DFT results

Formula & System & Theory & Remark & Result \\
\hline
pristine (010) facet of Pnma NiSi (smallest lattice constant b) & reacted H2O2 (split into 2 × OH (on Si)), adsorbed at an areal density of 0.89/nm² & r2SCAN on r2SCAN+rVV10 geometries & the thin slab distorts; the surface is metastable, as it has a lower form; other products may be lower & work function with the adsorbate present 4.63 eV \\
CH$_{3}$CH on Ru(0001) & - & r2SCAN+rVV10//rev-vdW-DF2 & the same calculation in rev-vdW-DF2 missed its lab check & formation energy w.r.t. CH$_{4}$(g) + H$_{2}$(g) 0.95 eV \\
single gas-phase pair of neutral In and W atoms & lowest state found, V(r)/(Z_1Z_2e²/4πε_0r) & scalar-relativistic r2SCAN & not checked against measurements; lacks spin-orbit coupling, which matters here & V(r)/[Z₁Z₂e²/(4πε₀r)] at a separation of 1.8 Å 0.000325; V(r)/[Z₁Z₂e²/(4πε₀r)] at a separation of 2 Å 0.000127; V(r)/[Z₁Z₂e²/(4πε₀r)] at a separation of 2.2 Å 1.92e-05; V(r)/[Z₁Z₂e²/(4πε₀r)] at a separation of 2.4 Å -4.04e-05; V(r)/[Z₁Z₂e²/(4πε₀r)] at a separation of 2.6 Å -7.51e-05 \\
gas-phase dissociative electron attachment e⁻ + SiMe2(NHSiMe3) → SiMe(NHSiMe3) + CH3⁻ & - & B2GP-PLYP-D3(BJ)//ωB97X-D3(BJ) & not checked against measurements & minimum energy thermochemically required for the reaction at 0 K 2.18 eV \\
amorphous oxide with a metal composition of In:Ga:Zn = 2:1:2 & In atom (bonded to 5 O and 1 H; to 6 O without the defect; 2.19 Å from the defect) at an O vacancy holding one H (charge -1; as H on metal; the missing O was bonded to 2 In and 2 Zn; nearest metals In at 2.2 Å, In at 2.2 Å, Zn at 2.5 Å, Zn at 2.9 Å and Zn at 3.0 Å) & DFT-r2SCAN & such values missed their lab check, which had only other elements; a learned potential made the glass; it may ionize in a larger cell; metals trap two of the electrons, and in HSE06 such forms are almost never as stable as charge +1; includes a lasting rearrangement of the glass & quadrupole coupling constant C_Q of ¹¹⁵In -243 MHz; quadrupole asymmetry parameter η 0.37 \\
α-quartz SiO2(0001) with 9.7 geminal silanols per nm² & ordered monolayer of the silanetriol C4H12O3Si (O-H* + R-Si(OH)3 → O-Si(OH)2R* + H2O, R = butyl), 4.87 molecules per nm², 1 per cell & r2SCAN+rVV10 on rev-vdW-DF2 geometries & this kind of calculation missed its lab check; such changes were mostly too negative; the silanes aren't cross-linked; includes a rearrangement of the surface & ΔWF upon coating (vacuum-level offset, band bending not included) -1.42 eV \\
gaseous AlMe3(thf) & thf: tetrahydrofuran & PBE0-D3(BJ) & - & magnitude of the dipole moment 5.49 D; E$_{HOMO}$ -6.66 eV; calculated frontier orbital energy gap 6.20 eV; ZPE correction to the electronic energy 592.8 kJ/mol; standard molar entropy at 298 K 484 J/(mol K); strongest infrared absorption peak, harmonic wavenumber 731 1/cm \\
amorphous InGaZnO4 of low density (5.24 g/cm³) & O atom (bonded to 1 In, 1 Ga and 2 Zn; to 1 In, 1 Ga and 1 Zn without the defect; 2.87 Å from the defect) at interstitial H (charge -1; as H on metal; nearest metals In at 1.9 Å, In at 2.1 Å, Ga at 3.1 Å, Zn at 3.3 Å and Zn at 3.5 Å) & DFT-r2SCAN & such values missed their lab check; a learned potential made the glass; usually not the lowest form at this charge; the sign means little, as η is near 1 & ¹⁷O quadrupolar coupling constant C_Q 2.54 MHz; quadrupole asymmetry parameter η 0.97 \\